DFT results

## BaPtBi3 in P1, K substituting for Ba, 1 in 6
HSE results
energy of substitution: 1.5 eV

## Hf5Fe4Pd in P4/mmm
PET-OMat-S (machine-learned potential) results
elastic modulus C44: 55.96 GPa
isotropic Poisson ratio (VRH): 0.323
speed of sound (longitudinal, polycrystalline): 4.363 km s⁻¹
polycrystalline transverse sound velocity: 2.229 km s⁻¹
Debye temperature derived from elastic moduli: 295.2 K